Computed values

cadmium zinc selenide (CdZn2Se3) (P31m, No. 157) | r²SCAN | crystallographic density Dx: 5.386 g cm⁻³ | mean distance to the closest neighbouring atom: 2.481 Å | cell parameter a: 7.114 Å | unit-cell edge length c: 6.755 Å | mean Se-site bond distance (CN = 4): 2.524 Å
RbCsMgBrCl3 (I4mm, No. 107), +1% (001) biaxial strain | HSE06 | volume per atom: 32.5 Å³/atom
ordered Ba0.5Sr0.25Ca0.25Se (Cmmm, No. 65) | LDA | isotropic aggregate VS: 2.378 km s⁻¹ | θD^el: 251.5 K
lithium tantalum oxide (Li7TaO6) (R3, No. 146) | r2SCAN+D3(BJ)-ATM | mean clamped-ion dielectric constant: 3.236 | mean long-wavelength refractive index: 1.799 | extraordinary minus ordinary refractive index: 0.039
IrSbP (P21/c), -3% biaxial strain in the (001) plane | DD-RSH-CAM+SOC | calculated direct gap Eg,dir: 1.222 eV
ordered Mo0.5W0.5O2 (P-421m, No. 113) | PBEsol | formation energy: -2.01 eV/atom
ordered Ba0.25Sr0.5Ca0.25Se (P2/m, No. 10), uniaxially strained by -1% along [100] | r²SCAN | calculated electronic band gap: 2.48 eV
Ti2InS (R3m) | r2SCAN+rVV10 | formation energy: -0.92 eV/atom
barium tin tungsten oxide (BaSnWO6) (P312, No. 149), in the SrSnWO6 lattice | r²SCAN | calculated direct gap Eg,dir: 2.947 eV
La-Rh-Ni-Ga compound LaRhNiGa2 (I-4m2, No. 119), in the SrRhNiGa2 lattice | HSE06 | electronic DOS in a window of about ±0.2 eV centered on the Fermi energy: 0.511 states/eV per atom
VAu2 (Immm) | r²SCAN (remark: not the ground state; doubtful: it relaxed to a cell whose proportions differ from the given one's by over 8%) | calculated electronic band gap: 0.00 eV
Sr4GeTeI2 (P2/m, No. 10) | r2SCAN-L | volume per atom: 38.4 Å³/atom
BeCdSn2SbAs3 (Cm, No. 8), -2.4% (001) biaxial strain | HISS | volume per atom: 25.3 Å³/atom
rubidium calcium chloride (RbCa2Cl5) (Immm, No. 71), applied [010]–[100] shear of +1.2% | PET-OMAD-S (machine-learned potential) | ΔE vs. the undeformed cell: 0.094 meV atom⁻¹ | σ_shear: 0.095 GPa
strontium lithium hafnium selenide (Sr2Li2HfSe5) (C2/m, No. 12) | HSE06 | volume per atom: 24.5 Å³/atom
RbMg4P3 (P4/mmm) | HSE06 | calculated direct gap Eg,dir: 2.244 eV | orientationally averaged effective hole mass (harmonic average): 0.827 mₑ
ordered HgS0.4Se0.4Te0.2 (I-4m2, No. 119) | PET-OMat-S (machine-learned potential) | volume per atom: 30.4 Å³/atom
La2SeSO6Cl2 (Pm, No. 6) | LDA (remark: doubtful) | me*: 2.08 mₑ
K2BaO2 (P-3m1) | MACE-MPA-0 (machine-learned potential) | lowest optical-branch frequency at the BZ center (negative for an imaginary mode): 58.33 1/cm
MgSn2S2Se (Immm) | SevenNet-l3i5 (machine-learned potential) | lowest optical-branch frequency at the BZ center (negative for an imaginary mode): -79.46 1/cm
Zr4In (I4/m) | LDA | volume per atom: 21.3 Å³/atom
Hf2Ti2N4SO (Amm2, No. 38) | WC (remark: doubtful) | me*: 0.30 mₑ
Ag2HgGeS4 (I-4, No. 82) | r²SCAN | crystallographic density Dx: 5.520 g cm⁻³ | mean distance to the closest neighbouring atom: 2.357 Å | cell parameter a: 5.804 Å | unit-cell edge length c: 11.03 Å | mean S-site bond distance (CN = 4): 2.479 Å [lab value: Ag2HgGeS4 (orthorhombic): density = 5.629 g/cm³ (X-ray density)]
niobium boride (Nb3B4) (Immm, No. 71), applied [010]–[001] shear of +1.5% | PBEsol | electronic DOS in a window of about ±0.2 eV centered on the Fermi energy: 0.295 states/eV per atom | ΔE vs. the undeformed cell: 1.754 meV atom⁻¹ | σ_shear: 3.634 GPa
Sr-Co-In compound SrCo2In2 (I4/mmm, No. 139), in the SrIr2In2 lattice | PBEsol | mean distance to the closest neighbouring atom: 2.678 Å | mean Co-site bond distance (CN = 5): 2.664 Å
ordered Cd0.5Mg0.5S0.5Te0.5 (Pmm2, No. 25), -0.75% (100) biaxial strain | PBEsol | lowest optical-branch frequency at the BZ center (negative for an imaginary mode): 49.47 1/cm
CoGe2 (cobalt digermanide) (Cmce, No. 64), applied [001]–[100] shear of +5.4% | CHGNet 0.3.0 (machine-learned potential) | ΔE vs. the undeformed cell: 0.269 meV atom⁻¹ | σ_shear: 0.066 GPa
zinc blende cadmium selenide, uniaxially strained by -1.6% along [111] | Stillinger-Weber (force field) | ΔE vs. the undeformed cell: 1.959 meV atom⁻¹ | uniaxial normal stress (compression negative): -1.412 GPa
AlB2N3 (Cmc21, No. 36), 12 GPa | optB88-vdW | calculated electronic band gap: 4.43 eV
Pd2P (Fm-3m), on the lattice of Cu2P | PBEsol | electronic DOS in a window of about ±0.2 eV centered on the Fermi energy: 0.599 states/eV per atom | mean Fermi speed: 6.273 10⁵ m/s
magnesium thallium selenide (MgTl2Se4) (R-3m, No. 166), in the MgIn2Se4 lattice | rVV10 | lowest optical-branch frequency at the BZ center (negative for an imaginary mode): 19.06 1/cm
LiCuS (P-6m2) | PET-OMat-S (machine-learned potential) | formation energy: -0.67 eV/atom